1. a Si dangling bond (backed by two Si and one O) near the interface of SiO2 on Si(001), 1.2 Å into the Si from interface 1, total charge 0, reaction: Si• + NH3 → Si-NH2 + H: r2SCAN + harmonic transition-state theory (remark: one path at one site in one model; the bonds that change differ from those named; the released atom ends up bonded, not free; only one step of a longer route, starting from an intermediate; the products have a lower arrangement; only H's modes are counted; no tunnelling; not checked against measurements) kinetic isotope effect on the reverse rate, hydrogen over deuterium (at 125 °C) 2.1, kinetic isotope effect on the reverse rate, hydrogen over deuterium (at 400 °C) 1.7